Calculated properties

We ran r²SCAN with HSE06 band edges on the point defect Li(Sr) in strontium dinitrate (space group Pa-3) (remark: further charges may be stable) and found that its unpaired electrons (charge 0) is 1 and its unpaired electrons (charge -1) is 0.00.
When As on Se's site in rock-salt BaSe (space group Fm-3m) is calculated with r²SCAN+rVV10 with HSE06 band edges, the unpaired electrons (charge +3) is 0.00, the unpaired electrons (charge +1) is 2, the unpaired electrons (charge 0) is 1 and the unpaired electrons (charge -1) is 0.00.
We ran r²SCAN+rVV10 with HSE06 band edges on the point defect Ni(Au) in Au2O(SeO3)2 (space group Pba2) and found that its unpaired electrons (charge 0) is 1 and its unpaired electrons (charge -1) is 0.00.
When the point defect V(O) in Ca3SiO (space group Imma) is calculated with r²SCAN with HSE06 band edges (remark: further charges may be stable), the unpaired electrons (charge +1) is 1 and the unpaired electrons (charge 0) is 0.00.
We ran r²SCAN with HSE06 band edges on the point defect S(Ge) in germanium disulphide (space group I-42d) and found that its unpaired electrons (charge +2) is 0.00, its unpaired electrons (charge +1) is 1, its unpaired electrons (charge 0) is 0.00, its unpaired electrons (charge -1) is 1 and its unpaired electrons (charge -2) is 0.00.
When the point defect Mg(Li) in Li2PdO2 (space group Immm) is calculated with r²SCAN with HSE06 band edges (remark: further charges may be stable), the unpaired electrons (charge +1) is 0.00 and the unpaired electrons (charge 0) is 1.
When the point defect H(i) in KTaP2O6(P2O7) (space group P2_12_12_1) is calculated with r²SCAN with HSE06 band edges, the unpaired electrons (charge +1) is 0.00, the unpaired electrons (charge 0) is 1 and the unpaired electrons (charge -1) is 0.00.
When the point defect Be(B) in Tb3WO6(BO3) (space group P6_3) is calculated with r²SCAN with HSE06 band edges, the unpaired electrons (charge +1) is 0.00, the unpaired electrons (charge 0) is 1 and the unpaired electrons (charge -1) is 0.00.